DFT results

Within MS2, a two-dimensional (2D) nanosheet of TiSSe (P3m1) (1 layer thick) (remark: doubtful) is found to have a work function of 5.5 eV.